First-principles data

We ran rev-vdW-DF2 on an antiparallel two-layer stack with ZrS$_2$ below, PtSe$_2$ above and atomic planes ordered AbC BaC from the bottom up (atomic planes listed from the bottom, A/B/C for anions, layers strained to share one in-plane unit cell) (remark: not checked against measurements) and found that its VBM energy with the top-side vacuum level set to zero is -5.817 eV and its conduction band minimum relative to the top vacuum level is -5.551 eV. When gaseous AlEt2Cl (name: chlorodiethylaluminium) is calculated with B2GP-PLYP-D3(BJ)//ωB97X-D3(BJ) (remark: not checked against measurements), the EA_ad is 0.37 eV and the VDE of the anion is 1.29 eV. When an unsupported (011) nanosheet comprising 8 cationic layers of m-ZrO$_2$ (P21/c) (adsorbate density 3 H$_2$O/38 Å² on each face) is calculated with r2SCAN+rVV10 (remark: not checked against measurements), the average bond length d$_{avg}$ between surface OH and its 3 coordinating cations is 2.31 angstrom, the average net charge from Bader analysis of surface OH attached to 3 metal centers is -0.71 e, the average metal–H$_2$O bond length of surface μ_1-H$_2$O is 2.33 angstrom and the net Bader charge averaged over surface H$_2$O units each bonded to 1 metal ion is 0.00 e. We ran harmonic transition-state theory on rev-vdW-DF2 on the reaction Ru(dmbd)(CO)2* → Ru(CO)2* + dmbd* on Ru(10-15) (dmbd: 2,3-dimethylbutadiene) (remark: this method missed its lab check on barriers) and found that its 300 °C reverse rate constant per site at unit coverages, log10(k/s⁻¹) is 6.4. When the first transition state in the aqueous cleavage of the Si-N bond of Si(NH2)2F-NHSiH3 (a cluster model of silicon nitride) by H3PO4 with H3O⁺ (3 further explicit waters, etchant at 1 mol/L, its parts already together, associative path; at this point: Si-O forms) is calculated with B3LYP-D4/C-PCM, the d(Si–N) for the bond to the leaving group is 1.688 angstrom, the imaginary frequency magnitude is 89 cm-1, the incipient Si–O bond length is 2.899 angstrom and the bond angle between the attacking and departing groups is 73 degrees. We ran optB88-vdW//rev-vdW-DF2 on TiNF2 adsorbed on N/Ti-terminated TiN(100) (remark: the same calculation in rev-vdW-DF2 missed its lab check) and found that its E$_f$ (vs. Ti(s), HF(g), NH$_3$(g), H$_2$(g)) is -4.81 eV. When a Ti atom (bonded to 4 N) of gaseous tetrakis(dimethylamido)titanium (Ti(NMe2)4) (isolated molecular species) is calculated with HSE06 ΔSCF on r2SCAN+rVV10 geometries (remark: less sure for a transition metal in a compound), the shift in Ti 2p3/2 core ionisation energy relative to titanium attached to 4 Cl in TiCl$_4$ gas is -4.39 eV. When amorphous indium gallium zinc oxide (In:Ga:Zn = 4:2:3 in atomic ratio) with interstitial hydrogen (mean over O[2In+1Ga] environments) is calculated with DFT (r2SCAN) (remark: a learned potential made the glass; not checked against measurements), the ΔE vs the average O site for the +1 charge state is -0.02 eV. When monoclinic ZrO$_2$ (space group P21/c) in which aluminum substitutes for 12.5% of the cations, filling one by one consecutive cation layers normal to b of the polar phase, and 3.12% of the oxygen sites are left empty to compensate (fully relaxed Zr$_{28}$Al$_4$O$_{62}$ supercell) is calculated with r2SCAN+rVV10 (remark: the monoclinic phase is strongly distorted), the average effective coordination number of Al is 4.5, the average first-shell bond length of Al is 1.844 angstrom, the average effective coordination number of Zr is 6.4, the average first-shell bond length of Zr is 2.129 angstrom, the average effective coordination number of O is 3.1 and the average first-shell bond length of O is 2.084 angstrom. When the reaction MoO2I2* → MoO2I* + I* on Mo(110) precovered with 23.2 B per nm² (1.12 nm² cell) is calculated with harmonic transition-state theory on RPBE//rev-vdW-DF2 (remark: the path may rise further; only an estimate, as no saddle converged; may be too fast, as any rise to the separated fragments isn't counted), the log10 of the forward rate coefficient in s⁻¹ at 200 °C is 8.0, the log10 of the forward rate coefficient in s⁻¹ at 300 °C is 8.7, the log10 of the forward rate coefficient in s⁻¹ at 400 °C is 9.2 and the log10 of the reaction probability per gas-surface collision at 300 °C is -5.8. When the unimolecular decomposition of the free SiFI2 cation to F + SiI2⁺ is calculated with ωB97M-V//ωB97X-D3(BJ) (remark: not checked against measurements), the dissociation energy at 0 K is 5.84 eV. We ran DFT (r2SCAN) on interstitial W at the 90° Shockley partial in Si (Fd-3m) (Burgers vector 1/6⟨112⟩, line along ⟨110⟩, glide plane (111), core structure: glide set, with the double-period reconstruction, one defect per 15.4 Å of line) and found that its W nearest-neighbour distance at the dislocation core (q = 0) is 2.46 angstrom, its Löwdin Q(W), core site, charge state 0 is 0.14 e, its distance from the dislocation core center to the most stable site, q = 0 is 1.8 angstrom and its excess Voronoi volume of its most stable site in the clean dislocation core, for charge state 0 is 3.1 %.